First-principles data

## ditantalum carbide (Ta₂C) in No. 164, Nᵢ migration
r2SCAN+rVV10 on rescaled r2SCAN geometries results
remark: not checked against measurements
energy barrier to diffusion parallel to the (001) plane uncorrected for zero-point vibrations: 2.60 eV
ZPE-corrected (001) in-plane migration barrier (ZPE from r2SCAN): 2.59 eV

## amorphous gallium zinc oxide with an atomic Ga:Zn ratio of 1:2, O atom (bonded to 3 Zn; 2.98 Å from the defect) at interstitial H (charge +1; as a hydroxyl; nearest metals Zn at 2.5 Å, Ga at 2.5 Å, Zn at 2.6 Å, Zn at 2.9 Å and Zn at 3.1 Å)
r2SCAN results
remark: not checked against measurements; a learned potential made the glass; without the cell's charged background, about 0.2 eV higher per unit of positive charge; with the core hole its sign may differ
initial-state O 1s core-level binding energy shift relative to the O average in the defect-free film: -0.83 eV
initial-state O 1s core-level shift (CLS) from the same atom's binding energy in the pristine structure: 0.11 eV

## interface model of monoclinic HfO₂(001) on a-SiO₂, Hf atom (bonded to 6 O at 2.07 to 2.37 Å; 2.0 Å from the defect's centre; 4.2 Å into the monoclinic HfO2 from the interface) at an O vacancy (charge -2; 5.9 Å into the monoclinic HfO2 from the interface) in a stack
HSE06 ΔSCF results
remark: atoms' shifts narrowly missed their lab check; one small model of the interface; the frozen core made Hf's shifts 21% too large in test molecules
Hf 4f XPS peak shift on the binding-energy scale, measured from the mean position inside the defect-free monoclinic-phase HfO₂: -2.35 eV

## amorphous indium gallium zinc oxide with an atomic ratio of In:Ga:Zn = 3:2:1, Ga atom (bonded to 4 O; 3.85 Å from the defect) at interstitial H (charge -1; as a hydroxyl; nearest metals Ga at 2.3 Å, Ga at 2.6 Å, Zn at 2.6 Å, Ga at 2.7 Å and In at 2.9 Å)
r2SCAN results
remark: such values missed their lab check; a learned potential made the glass; it may ionize in a larger cell; metals trap two of the electrons, and in HSE06 such forms are almost never as stable as charge +1
⁷¹Ga QCC (C_Q): 11.8 MHz
EFG asymmetry parameter η: 0.67